Calculated properties

[DFT (r2SCAN)] Ag2 In1 Tb1 in Fm-3m, cubic: Fermi-level DOS projected onto Tb 5d orbitals (per eV per Tb atom) = 0.71, Fermi-level DOS projected onto Ag 4d orbitals (per eV per Ag atom) = 0.045, Fermi-level DOS projected onto In 5s orbitals (per eV per In atom) = 0.018, Fermi-level DOS projected onto In 5p orbitals (per eV per In atom) = 0.33
[r²SCAN+rVV10] C7H6ClNO5 in P2_1, monoclinic: E_f = -0.6 eV per atom
[hybrid DFT (HSE06)] Be1 Te2 Zn1 in R3m, rhombohedral: theoretical E_gap = 2.6 eV
[DFT (r2SCAN)] Ge1 Pd5 in C2/m, monoclinic: reflectivity (450 nm) = 53 %, reflectivity (550 nm) = 57 %, reflectivity (633 nm) = 61 %, reflectivity (650 nm) = 62 %